Within DFT-LDA, Ni₂Mo₃Ru₃ (P4mm) is found to have a volume per atom of 13.1 Å³ per atom.
Ni₂CoFe₅ (I4/mmm) ((001) in-plane biaxial strain of +1%) was studied in MACE-MPA-0 (machine-learned potential), where its volume per atom equals 11.7 Å³ per atom.
Within OFR2, Ga₇P₅Sb₂ (R3m) is found to have a volume per atom of 22.2 Å³ per atom.
SnMn₄Sr₂Si₃ (Amm2) was studied in GGA-PBEsol, where its volume per atom equals 18.1 Å³ per atom.